FeCoB (P4/mbm) by r²SCAN → largest site-resolved magnetic moment 2.47 μ_B, magnetization 1.64 T, magnitude of the spin polarisation of the Fermi-level density of states 70 %, energy change from FM to the most stable non-FM ordering 116.9 meV per magnetic atom
Mg₄FeO₅ (P2₁/m) by r2SCAN+U → largest site-resolved magnetic moment 3.35 μ_B, magnetization 0.00 T, energy change from FM to the most stable non-FM ordering -17 meV per magnetic atom
Ti₂Te (P4/nmm) by r2SCAN+rVV10 → largest site-resolved magnetic moment 0.35 μ_B, magnetization 0.00 T, magnitude of the spin polarisation of the Fermi-level density of states 0.00 %
NiMn₅N₅ (C2/m) by r²SCAN → largest site-resolved magnetic moment 3.35 μ_B, magnetization 0.34 T, magnitude of the spin polarisation of the Fermi-level density of states 6 %, energy change from FM to the most stable non-FM ordering -217 meV per magnetic atom
MgNiTiO(PO₄)₂ (Pnma) by r2SCAN+U (remark: the magnetic order is undecided) → largest site-resolved magnetic moment 1.72 μ_B, magnetization 0.14 T, energy change from FM to the most stable non-FM ordering 0.0 meV per magnetic atom
NiMn₂F₆ (R3) by r2SCAN+U → largest site-resolved magnetic moment 4.25 μ_B, magnetization 0.19 T
ScCrTeO6 (P-31c) by r2SCAN+U → largest site-resolved magnetic moment 2.42 μ_B, magnetization 0.00 T, energy change from FM to the most stable non-FM ordering -7 meV per magnetic atom
KBa2CrMo2O9 (P-3m1) by SCAN → largest site-resolved magnetic moment 2.25 μ_B, magnetization 0.06 T, magnitude of the spin polarisation of the Fermi-level density of states 100 %, energy change from FM to the most stable non-FM ordering 206 meV per magnetic atom
Na₆Cu₃Ti₂GeO₁₂ (Pc) by r2SCAN+U (remark: the magnetic order is undecided) → largest site-resolved magnetic moment 0.72 μ_B, magnetization 0.11 T, energy change from FM to the most stable non-FM ordering 0.0 meV per magnetic atom
FeCo₃Ga₄ (P4/mmm) by r²SCAN → largest site-resolved magnetic moment 2.36 μ_B, magnetization 0.00 T, magnitude of the spin polarisation of the Fermi-level density of states 0.00 %, energy change from FM to the most stable non-FM ordering -14 meV per magnetic atom
chromium orthoniobate (P1̄) by HSEsol → largest site-resolved magnetic moment 2.42 μ_B, magnetization 0.00 T, energy change from FM to the most stable non-FM ordering -3 meV per magnetic atom
KCo₂Te₂ (Cmmm) by r²SCAN → largest site-resolved magnetic moment 2.03 μ_B, magnetization 0.00 T, energy change from FM to the most stable non-FM ordering -41 meV per magnetic atom
GdMnNi₃Cu (R3m) by r²SCAN → largest site-resolved magnetic moment 7.09 μ_B, magnetization 0.29 T, magnitude of the spin polarisation of the Fermi-level density of states 44 %, energy change from FM to the most stable non-FM ordering -30 meV per magnetic atom
LuMoO3 (Pnma) by r2SCAN+U → largest site-resolved magnetic moment 1.66 μ_B, magnetization 0.00 T, energy change from FM to the most stable non-FM ordering -52 meV per magnetic atom
NaCaNi₂H₆ (Fm3̄m) by r²SCAN → largest site-resolved magnetic moment 0.44 μ_B, magnetization 0.00 T, magnitude of the spin polarisation of the Fermi-level density of states 0.00 %, energy change from FM to the most stable non-FM ordering -11 meV per magnetic atom
AlW(BO₃)₂ (R3̄) by r2SCAN+U → largest site-resolved magnetic moment 1.61 μ_B, magnetization 0.00 T, energy change from FM to the most stable non-FM ordering -10 meV per magnetic atom
Bi₂FeGaO₆ (R3) by r2SCAN+U → largest site-resolved magnetic moment 3.93 μ_B, magnetization 0.00 T, energy change from FM to the most stable non-FM ordering -17 meV per magnetic atom
NaTiO₂ (Pmmn) by r²SCAN → largest site-resolved magnetic moment 0.57 μ_B, magnetization 0.00 T, magnitude of the spin polarisation of the Fermi-level density of states 0.00 %, energy change from FM to the most stable non-FM ordering -49.9 meV per magnetic atom
Sc₄FeRu₄Rh (P4/m) by r²SCAN → largest site-resolved magnetic moment 3.23 μ_B, magnetization 0.00 T, magnitude of the spin polarisation of the Fermi-level density of states 0.00 %, energy change from FM to the most stable non-FM ordering -57 meV per magnetic atom
V7O12 (R-3) by r²SCAN → largest site-resolved magnetic moment 1.29 μ_B, magnetization 0.70 T, magnitude of the spin polarisation of the Fermi-level density of states 100 %, energy change from FM to the most stable non-FM ordering 36 meV per magnetic atom
Nb₂O₃F₃ (P2) by HSE06 (remark: the magnetic order is undecided) → largest site-resolved magnetic moment 0.37 μ_B, magnetization 0.00 T, energy change from FM to the most stable non-FM ordering -16 meV per magnetic atom
GaCr(BO₃)₂ (R3̄) by r2SCAN+U → largest site-resolved magnetic moment 2.48 μ_B, magnetization 0.41 T, energy change from FM to the most stable non-FM ordering 1 meV per magnetic atom
Ti₂Ta (P6/mmm) by r²SCAN → largest site-resolved magnetic moment 0.74 μ_B, magnetization 0.00 T, magnitude of the spin polarisation of the Fermi-level density of states 0.00 %, energy change from FM to the most stable non-FM ordering -32 meV per magnetic atom
TiNb2Cu (R-3m) by r²SCAN (remark: the magnetic order is undecided) → largest site-resolved magnetic moment 0.26 μ_B, magnetization 0.05 T, magnitude of the spin polarisation of the Fermi-level density of states 17 %, energy change from FM to the most stable non-FM ordering 0.0 meV per magnetic atom
MnV₂F₆ (C2/m) by r2SCAN+U → largest site-resolved magnetic moment 4.26 μ_B, magnetization 0.00 T, energy change from FM to the most stable non-FM ordering -11 meV per magnetic atom
Ca₂AsSe (R3̄m) by r²SCAN (remark: the magnetic order is undecided) → largest site-resolved magnetic moment 0.23 μ_B, magnetization 0.04 T, magnitude of the spin polarisation of the Fermi-level density of states 0.00 %, energy change from FM to the most stable non-FM ordering 0.3 meV per magnetic atom
Ti2Be3Si (Pmna) by r²SCAN → largest site-resolved magnetic moment 0.53 μ_B, magnetization 0.00 T, magnitude of the spin polarisation of the Fermi-level density of states 0.00 %, energy change from FM to the most stable non-FM ordering -11.6 meV per magnetic atom
Rh₁₁VO₁₈ (Pc) by r2SCAN+U → largest site-resolved magnetic moment 1.48 μ_B, magnetization 0.00 T, energy change from FM to the most stable non-FM ordering -1 meV per magnetic atom
YTi3O6 (Ia-3) by r2SCAN+U → largest site-resolved magnetic moment 0.69 μ_B, magnetization 0.00 T, energy change from FM to the most stable non-FM ordering -25 meV per magnetic atom
RuOCl2 (Immm) by HSE06+D3 → largest site-resolved magnetic moment 0.78 μ_B, magnetization 0.00 T
LaNb2O6 (Pmma) by r²SCAN (remark: the magnetic order is undecided) → largest site-resolved magnetic moment 0.10 μ_B, magnetization 0.04 T, magnitude of the spin polarisation of the Fermi-level density of states 52 %, energy change from FM to the most stable non-FM ordering 3 meV per magnetic atom
Fe₂NiBe₂Ga (P4/mmm) by r²SCAN → largest site-resolved magnetic moment 2.60 μ_B, magnetization 0.00 T, magnitude of the spin polarisation of the Fermi-level density of states 0.00 %, energy change from FM to the most stable non-FM ordering -37 meV per magnetic atom